Computed values

ScZrZn2 (P4/mmm) | r2SCAN+SOC | density of states within about 0.4 eV of the Fermi energy 0.738 states/eV per atom
VSi₂ (vanadium disilicide) (Fddd, orthorhombic) | DFT-r2SCAN (remark: doubtful: the cell's symmetry or starting geometry may have kept it from a lower structure) | density of states within about 0.4 eV of the Fermi energy 0.470 states/eV per atom
Ta2MoSi2C5 (P3m1) | r2SCAN+SOC | density of states within about 0.4 eV of the Fermi energy 0.404 states/eV per atom
Mo₆Ti (C2/m, monoclinic) | DFT-PBEsol | density of states within about 0.4 eV of the Fermi energy 0.547 states/eV per atom
Mo4GaS8 (F-43m), Se substituting for S (3-fold site), 12.5% Se | DFT (LDA) (remark: doubtful: the cells may differ in a second way, such as a distortion that only some of them made, so their differences needn't come from the stated change) | density of states within about 0.4 eV of the Fermi energy 0.525 states/eV per atom
CuNb₂Ti (P4mm, tetragonal), neutral antisite Ti on the Nb sublattice (Ti_Nb) (next to 2 Cu, 8 Nb and 4 Ti), 32-atom cell | DFT-r2SCAN | density of states within about 0.4 eV of the Fermi energy 1.018 states/eV per atom
Hf2Al (I4/mcm), Si substituting for Al, 25% Si | r2SCAN+SOC | density of states within about 0.4 eV of the Fermi energy 0.870 states/eV per atom
AgIrBa₂C (P4/mmm, tetragonal), neutral antisite Ir on the Ag sublattice (Ir_Ag), 30-atom cell | DFT-HSE06 | density of states within about 0.4 eV of the Fermi energy 0.293 states/eV per atom
fluorite-type nickel disilicide, In incorporated on the Ni sublattice (In_Ni), 1 in 16 | DFT-HSE06 (remark: doubtful) | density of states within about 0.4 eV of the Fermi energy 0.271 states/eV per atom
BiAg₁₄Au (Amm2, orthorhombic) | DFT-PBEsol | density of states within about 0.4 eV of the Fermi energy 0.303 states/eV per atom
In₃Mg₄ (P6₃/m, hexagonal), Si incorporated on the In sublattice (Si_In), 8.33% Si | DFT-PBEsol | density of states within about 0.4 eV of the Fermi energy 0.421 states/eV per atom
Zr3InN (Cmcm), neutral In vacancy, 30-atom cell | optB88-vdW | density of states within about 0.4 eV of the Fermi energy 0.662 states/eV per atom
Ti₄C₃Bi (P6₃/mmc, hexagonal), As incorporated on the Bi sublattice (As_Bi), 12.5% As | DFT (LDA) | density of states within about 0.4 eV of the Fermi energy 0.462 states/eV per atom
Ir₃VY₂ (R3̄m, rhombohedral), neutral antisite Y on the Ir sublattice (Y_Ir), 24-atom cell | r2SCAN-L | density of states within about 0.4 eV of the Fermi energy 0.631 states/eV per atom
SnZr₄ (Imma, orthorhombic), Y incorporated on the Zr sublattice (Y_Zr) (11-fold site), 6.25% Y | r2SCAN+D3(BJ) | density of states within about 0.4 eV of the Fermi energy 1.040 states/eV per atom
ScY₃O (Pm3̄m, cubic) | DFT-r2SCAN | density of states within about 0.4 eV of the Fermi energy 1.156 states/eV per atom
AlNb₂C MAX phase (P6₃/mmc, hexagonal), Cd incorporated on the Al sublattice (Cd_Al), 12.5% Cd | OFR2 | density of states within about 0.4 eV of the Fermi energy 0.387 states/eV per atom
Pd2Ni2AgIn5 (P3m1), neutral In vacancy (site 5 of 5), 30-atom cell | DFT-PBEsol | density of states within about 0.4 eV of the Fermi energy 0.510 states/eV per atom
Co₂CaSiGe (I4mm, tetragonal) | DFT-PBEsol | density of states within about 0.4 eV of the Fermi energy 0.520 states/eV per atom | shear modulus (VRH average) 77.16 GPa | aggregate Young's modulus Y (VRH) 189.5 GPa | single-crystal elastic constant C11 219.1 GPa | single-crystal elastic constant C12 78.29 GPa | single-crystal elastic constant C13 70.93 GPa
SnAl₃Pt₄La₂ (P4̄m2, tetragonal), neutral Pt vacancy defect (Vac_Pt) (site 1 of 3), 30-atom cell | DFT-PBEsol | density of states within about 0.4 eV of the Fermi energy 0.557 states/eV per atom
Cu₈AgSe₆ (R3̄, rhombohedral) | vdW-DF2 | density of states within about 0.4 eV of the Fermi energy 0.547 states/eV per atom
AlB2-type scandium diboride (P6/mmm, hexagonal), W incorporated on the Sc sublattice (W_Sc), 1 in 8 | HSEsol | density of states within about 0.4 eV of the Fermi energy 0.174 states/eV per atom
NiPd₆Rh (P4/mmm, tetragonal) | DFT-PBEsol | density of states within about 0.4 eV of the Fermi energy 1.640 states/eV per atom | electron spin polarization in an energy window around EF -21.45 % | highest spin moment of any atom 0.860 Bohr magnetons
Ca2IrRhGe4 (Amm2) | DFT-HSE06 | density of states within about 0.4 eV of the Fermi energy 0.339 states/eV per atom